Calculated properties

VASP (PBEsol with hybrid band edges) predicts that 4H-SiC, doped with 10^17.7 cm⁻³ Al, grown at 1400 °C with anion share 0.9 and 10^−1 bar of hydrogen (remark: hydrogen from H2 or its compound with the anion, whichever gives it the lower chemical potential) has a log10 of the hole concentration in cm⁻³ of 15.69, a log10 of the compensating charge density in e/cm³ of 13.21 and a supersaturation in energy terms of -0.809 eV.
HSE (33% exact exchange) defect energies in mass action gives ZnTe, doped with 10^19 cm⁻³ P, grown at 1000 °C with anion share 0.3 a log10 of the hole concentration in cm⁻³ of 19.00.